We ran r²SCAN on PdLaCa2Sr (P4/mmm) and found that its unscreened Drude ħω_p is 2.67 eV, its minimum principal-axis bare plasma energy ħω_p,min is 2.40 eV, its lowest-energy plasmon is 10.06 eV, its −ε1/ε2 at 633 nm is 0.67, its fraction of incident sunlight absorbed by an opaque specimen is 40 % and its VLT (10 nm film) is 42 %.
We ran r²SCAN on Au2Pd9Nb (P4/mmm) and found that its unscreened Drude ħω_p is 3.49 eV, its minimum principal-axis bare plasma energy ħω_p,min is 3.31 eV, its −ε1/ε2 at 633 nm is 0.43, its fraction of incident sunlight absorbed by an opaque specimen is 34 %, its VLT (10 nm film) is 20 % and its width of the photon-energy range with hyperbolic dispersion is 0.00 eV.